Computed values

Pca2₁ Hf0.75Zr0.25O2 with 12.5% Gd on cation sites, compensated by vacancies on 3.12% of O sites (0 GPa, one Hf21Zr7Gd4O62 quasirandom supercell, spatially uniform +P to −P switching, tetragonal pathway) was studied in r2SCAN+rVV10 (remark: this method missed its lab check; real films switch at far lower fields), where its intrinsic coercive field from the path's steepest slope (forward) equals 8.6 MV/cm and its intrinsic coercive field from the path's steepest slope (backward) equals 2.4 MV/cm.
Ag on Al's site in GaAlSb2 (P-4m2) (an ordered alloy, with the pure elements as reservoirs) was studied in rev-vdW-DF2 with HSE06 band edges (remark: not checked against measurements), where its formation energy with Fermi level in mid gap equals 1.71 eV and its most stable charge with Fermi level in mid gap equals -2 e.
the reaction NiCp(NO)* → Ni(NO)* + (Cp)* on Ni(111) was studied in optB88-vdW//rev-vdW-DF2 (remark: the same calculation in rev-vdW-DF2 missed its lab check; only an estimate, as no saddle converged), where its activation barrier from the adsorbed reactant equals 0.73 eV and its energy of the transition state relative to the gas-phase reactant equals -1.50 eV.
Within r2SCAN on r2SCAN+rVV10 geometries, the reaction Te-O + NH3 → Te-NH2 + H-O of one molecule with one Te-O bond in amorphous TeO2 (mean over 3 typical bonds) (remark: the same calculation in r2SCAN+rVV10 missed its lab check on reaction energies; a learned potential made the glass; many such bonds gave no path; at some sites the attacked bond doesn't fully break; at some sites the search may have missed a lower form) is found to have a reaction energy (from the free gas and the empty glass, negative if favourable) of 1.39 eV.